First-principles data

1. monoclinic Zr2TiGeO8 [C2/m, #12], point defect Vac(O)[0] (next to 1 Ge and 2 Zr), 36 atoms per supercell: HSE06 calculated largest Eg near the Fermi energy 3.310 eV, calculated HOMO-LUMO gap 3.310 eV
2. hexagonal Mg3BN3, point defect Zn(Mg) (4-fold site), 16.7% Zn-doped: evGW@r²SCAN calculated largest Eg near the Fermi energy 3.279 eV, calculated HOMO-LUMO gap 3.279 eV